Computed values

formula	space group	case	method	remark	result
FePd6Ir	P4/mmm	-	r²SCAN	doubtful	V/N 14.6 Å^3/atom
Fe2PdPtTe8	C2/m	-	GGA-PBEsol	doubtful	shortest Te nearest-neighbour distance 2.543 angstrom
monoclinic RuCo₂Ni	Cm	shear strain of +2.25% between the [100] and [010] directions	rSCAN	-	total magnetic moment per atom 1.24 μB per atom
Ti3Ir2NiAl2Si	Amm2	-	HSE	-	calculated band gap 0.00 eV
trigonal Au₂SnBi	P3m1	-	PET-OMat-S (machine-learned potential)	-	V/N 25.2 Å^3/atom
tau-manganese aluminum	P4/mmm	-	HSE	doubtful	c44 88.99 GPa; isotropic Poisson ratio (VRH) 0.150; longitudinal sound velocity vl (polycrystalline) 5.930 km s⁻¹; polycrystalline transverse sound velocity 3.805 km s⁻¹; ΘD (elastic) 502.0 K
Cd3SSeTe	Imm2	-	BLYP+D3(BJ)	-	polycrystalline transverse sound velocity 1.429 km s⁻¹; ΘD (elastic) 155.9 K
monoclinic TaNb₂Ni₂Al₇	Cm	+1% biaxial strain parallel to (100)	r²SCAN	-	electronic DOS in a window of about ±0.4 eV centered on the Fermi energy 0.583 states/eV per atom; E(ε) − E(0) 2.715 meV/atom; ⟨σ∥⟩ (tension positive) 2.962 GPa